DFT results

Compound & Symmetry & Case & Method & Result \\
\hline
rhombohedral NaCd₄As₃ & R3̄m, No. 166 & Hg at the Cd position (Hg(Cd)) (3-fold site), 1 in 16 & PBEsol & density of states within about 0.4 eV of the Fermi energy 0.087 states/eV per atom \\
Ta5Ru6Pt & Immm & (001) surface, 12.7 Å film & r2SCAN & density of states within about 0.2 eV of the Fermi energy 0.618 states/eV per atom \\
monoclinic Hf₂SnS₄Se₂ & Cm, No. 8 & - & r2SCAN+D3(BJ) & a 13.76 Å; lattice parameter b 3.672 Å; c 8.793 Å \\
Rh2PdAl3 & P4/mmm & Ni substituting for Pd, 1 in 4 & PBEsol & substitution energy 0.6 eV \\